Ru diffusion along the Σ5 (001) twist grain boundary in fcc Rh; DFT-r2SCAN (remark: this method missed its lab check; not relaxed in its magnetic state); segregation energy from the Rh lattice interior, most stable bulk site as reference (negative = stable segregation) -0.07 eV
a-In–Ga–Zn–O with cation ratio In:Ga:Zn = 10:1:1, In atom (bonded to 6 O; to 5 O without the defect; 2.72 Å from the defect) at interstitial H (charge -1; as a hydroxyl; nearest metals Ga at 2.4 Å, In at 2.6 Å, In at 2.7 Å, In at 2.7 Å and In at 3.2 Å); DFT-r2SCAN (remark: not checked against measurements; a learned potential made the glass; metals trap two of the electrons, and in HSE06 such forms are almost never as stable as charge +1; includes a lasting rearrangement of the glass; without the cell's charged background, about 0.2 eV higher per unit of positive charge; with the core hole its sign may differ); initial-state indium 1s core-electron binding energy minus its mean value in the film without defects 0.02 eV; initial-state chemical shift of the In 1s XPS binding energy from the same atom's defect-free value 0.14 eV